compound; symmetry; theory; result
Ag2Zn2AlGaS6; P1; HSE06; computed band gap 2.13 eV
KLa2FeO6; R-3; PBEsol; mean electron effective mass 1.69 electron masses